With rMS-RPBEl, we obtain for Ru₆Ge₂Si (space group P6̄2m, no. 189) a heat of formation of -0.1 eV per atom.
With BEEF-vdW, we obtain for WMn₄ (space group I4/m, no. 87) (remark: doubtful: it includes the strain energy of another functional's geometry) a heat of formation of 0.1 eV per atom.
Calculations on Ni₂MoTe₆ (space group C2/m, no. 12) with r2SCAN+rVV10 (remark: not the ground state) yield a spin polarisation of the electronic states near the Fermi level of 30.46 %.
With r²SCAN, we obtain for ScInPo₂ (space group P3̄m1, no. 164) a density of electronic states g(E) within roughly 0.2 eV on either side of the Fermi level of 0.128 states/eV per atom, a polycrystalline shear modulus in the Voigt-Reuss-Hill approximation of 17.08 GPa, a Hill-averaged Young's modulus of 43.61 GPa, an elastic stiffness c11 of 52.52 GPa, an elastic stiffness c12 of 20.31 GPa and an elastic stiffness c13 of 22.41 GPa.
With HSE, we obtain for ZrSc₂Pt₃Zn₃ (space group Amm2, no. 38) a heat of formation of -1.0 eV per atom.
With SCAN+rVV10, we obtain for wurtzite zinc oxide a calculated energy gap of 1.1 eV. As measured, ZnO (P63mc) has a band gap of 3.35 eV (wurtzite, 300 K, direct).
Calculations on PuCo₂Si₂ (space group Fmmm, no. 69) (under uniaxial strain of +1.5% in the [100] direction) with GGA-PBEsol yield a longest Si bond length in the first coordination shell of 2.466 Å and a mean transverse strain ε_trans of -0.314 %.
Calculations on TiAu₂ (space group I4/mmm, no. 139) with GGA-PBEsol yield a magnetization M of 0.1 μB per atom.